LiCrOS (space group P3m1)
functional: hybrid DFT (HSE06)
remark: not the ground state
maximum atom-resolved spin moment: 2.556 μ_B